Q: What does binary-encounter-Bethe (BEB) theory on Hartree-Fock orbitals with an ωB97M-V threshold give for gaseous AsBr3 (name: arsenic tribromide) (remark: this method missed its lab check)?
A: The total electron ionization (EI) cross-section maximum is 15.0 Å².

Q: What does binary-encounter-Bethe (BEB) theory on Hartree-Fock orbitals with an ωB97M-V threshold give for gaseous SnH(NMe2)2 (name: bis(dimethylamido)hydridotin) (remark: this method missed its lab check; its ionization threshold is unsure)?
A: The total electron ionization (EI) cross-section maximum is 19.9 Å².